Calculated properties

Within TPSS, SnHg4Se3Te2 (R3m) (remark: doubtful: it includes the strain energy of another functional's geometry) is found to have an E_f of -0.15 eV/atom.

Ga2AgNaS2Te2 (C2) was studied in HSE06 hybrid DFT, where its lowest optical phonon frequency at Γ (imaginary shown as negative) equals 31.56 cm-1.

δ-AuSn (P63/mmc) was studied in r2SCAN meta-GGA, where its lattice parameter along the a axis equals 4.359 Å, its cell length c equals 5.600 Å, its mass per unit volume equals 11.38 g/cm3, its average nearest-neighbor distance equals 2.840 Å and its minimum pair distance r_min around Au sites equals 2.800 Å. Measurements on it find a = 4.322, c = 5.523 Å (hP4) and a density of 11700 kg/m³, or 11.7 g/cm³ (δ).

In2AgPS2 (I-4m2) was studied in GW (G0W0@r2SCAN), where its calculated E_gap equals 1.02 eV.